DFT results

SiSn in Fmmm, neutral Sn-on-Si antisite, 48-atom cell
functional: mBEEF
average DOS within approximately ±0.4 eV of the Fermi level: 0.081 states/eV per atom

ordered SrRhGe₀.₅Si₀.₅ in P4mm
functional: HISS
average DOS within approximately ±0.4 eV of the Fermi level: 0.400 states/eV per atom